DFT results

Task: estimate the r2SCAN+rVV10 result for AsTeSe glass (atomic ratio As:Te:Se = 32:42:26) (remark: a learned potential made the glass).
Answer: harmonic specific heat at 500 K 0.251 J g⁻¹ K⁻¹ and harmonic specific heat at 600 K 0.252 J g⁻¹ K⁻¹

Task: estimate the r2SCAN+rVV10 result for Ga<sub>17.9</sub>In<sub>14.3</sub>Sn<sub>4.4</sub>Zn<sub>3.2</sub>O<sub>60.2</sub> glass (remark: a learned potential made the glass).
Answer: harmonic specific heat at 500 K 0.489 J g⁻¹ K⁻¹ and harmonic specific heat at 600 K 0.504 J g⁻¹ K⁻¹